compound	space group	system	method	calculated band gap [eV]
Hg3ZnS4	Cm	(010) surface, 10.1 Å film	HISS+SOC	2.09
monoclinic CoAlCl6	#5	-	HSE06 hybrid DFT	3.40
TaAl6	-	thin (101)-oriented layer, about 8 Å thick ({771} on the underlying cubic axes)	HSE06 hybrid DFT	0.00
Zr2Ni2Li	P4/mbm	-	HSE06 hybrid DFT	0.00